Calculations on Co4AgFe (space group Pmm2) with HSE06 yield a mean density of states in a window of roughly ±0.2 eV centred on E_F of 0.327 states/eV per atom, a spin polarization P close to the Fermi level of -38.89 % and a maximum local spin moment of 3.267 μB.